[r2SCAN on r2SCAN+rVV10 geometries] freestanding HfO2 membrane with (001) faces and 8 cation layers, derived from the polar oIII polymorph (Pca2_1), polar axis: c, cell area: 26 Å², H2O uptake: 2 per face per cell, face labels: as-cut polarization (remark: the same calculation in r2SCAN+rVV10 missed its lab check; the film left that phase as it relaxed, and what it became depends on the search; rough, as the bare film leaves this phase): energy of adsorption on the initially bare film, per H2O (negative when energetically favoured) = -1.407 eV
[PBEsol on r2SCAN+rVV10 geometries] freestanding ZrO2 membrane with (001) faces and 6 cation layers, derived from the polar oIII polymorph (Pca2_1), polar axis: c, substitution: O → 2 Cl, substitutions per face per cell: 1, cell area: 27 Å², face labels: by as-cut polarization (remark: not checked against measurements; the film left that phase as it relaxed, and what it became depends on the search; rough, as the bare film leaves this phase): formation energy of the Cl-substituted slab from the clean slab and HCl with loss of H2O, per O replaced by 2 Cl (negative if favourable) = -1.135 eV
[r2SCAN+rVV10] freestanding Hf0.5Zr0.5O2 membrane with (011) faces and 8 cation layers, derived from the polar oIII polymorph (Pca2_1), polar axis c, Hf and Zr in alternate planes, with 2 × (F⁻ added on the positive face and O replaced by F on the negative face) per 37 Å² cell, faces named by its polarization as cut (remark: not checked against measurements; the film left that phase as it relaxed, and what it became depends on the search; rough, as the bare film leaves this phase): formation energy per surface charge pair from the bare film and HF, with H2O as byproduct (negative values are favorable) = -2.022 eV